Calculated properties

tetragonal Sm2ZnSi (samarium zinc silicide) (space group #123); LDA; magnetization M: 2.91 Bohr magnetons per atom
Ag2AlGaO4 (space group R-3m); HSE12s; theoretical lowest direct bandgap: 4.238 eV; Voigt–Reuss–Hill shear modulus: 56.41 GPa; Young's modulus E in the Hill approximation: 152.4 GPa; elastic tensor component C11: 291.9 GPa; elastic tensor component C12: 95.67 GPa; elastic tensor component C13: 73.49 GPa
orthorhombic Hg8SeTe7 (space group #42), on the lattice of Cd8SeTe7; GGA-PBEsol; theoretical energy gap: 0.00 eV
tetragonal Sc-Ni-Cu compound Sc2NiCu2 (space group #139); vdW-DF-cx (remark: doubtful: it includes the strain energy of another functional's geometry); formation energy from the elements: -0.36 eV atom⁻¹